[binary-encounter-Bethe (BEB) theory on Hartree-Fock orbitals with an ωB97M-V threshold] gaseous Hf(NH2)2, name: diamidohafnium (remark: not checked against measurements; Hartree-Fock's electronic state may differ from DFT's; the spin-orbit correction may lower a closed shell slightly too much): total electron-impact ionization cross section at 8 eV = 0.757 Å², total electron-impact ionization cross section at 10 eV = 1.77 Å², total electron-impact ionization cross section at 12 eV = 2.75 Å², total electron-impact ionization cross section at 15 eV = 4.20 Å², total electron-impact ionization cross section at 20 eV = 6.35 Å², total electron-impact ionization cross section at 30 eV = 8.91 Å²
[BEEF-vdW on rescaled rev-vdW-DF2 geometries] outward N diffusion step at the Al3Sc(111) surface terminated by Al and Sc, 1.1 × 10¹⁴ N atoms/cm², migration from the most favorable site 2.15–4.3 Å deep to the most favorable one no deeper than 2.15 Å (remark: not checked against measurements): overall barrier (without zero-point energy) = 1.03 eV
[LAK on r2SCAN geometries] a-InGaZnO (In:Ga:Zn = 4:2:3), O atom (bonded to 1 Ga and 2 Zn; to 1 In, 1 Ga and 2 Zn without the defect; 3.68 Å from the defect) at interstitial H (charge +1; as a hydroxyl; nearest metals Zn at 2.3 Å, Zn at 2.4 Å, Zn at 2.8 Å, In at 2.9 Å and Zn at 2.9 Å) (remark: such values missed their lab check; a learned potential made the glass): quadrupole coupling C_Q of ¹⁷O = 4.49 MHz
[ωB97M-V/SMD//B3LYP-D4 with 12 explicit outer waters and a learned potential's vibrations] the aqueous conversion of [Cu(C3H3NS)(H2O)5]²⁺ (octahedral, doublet, ligand bound by 1 ring N) to [Cu(C3H3NS)(H2O)4]²⁺ (square pyramidal, doublet, ligand bound by 1 ring N), balanced by liquid water; ligand, in any protonation state: thiazole (remark: not checked against measurements; unsure by about 10 kJ/mol): standard Gibbs energy change at 25 °C = 1.0 kJ/mol